Computed values

## monoclinic Al2Te3 (space group Cc)
DFT-r2SCAN results
enthalpy of formation: -0.55 eV/atom
experiment: Al2Te3 (phase not stated): formation enthalpy = -78 kcal/mol (298 K, combustion microbomb calorimetry)

## hexagonal Zr2Pb (space group P6_3/mmc)
DFT-r2SCAN results
enthalpy of formation: -0.30 eV/atom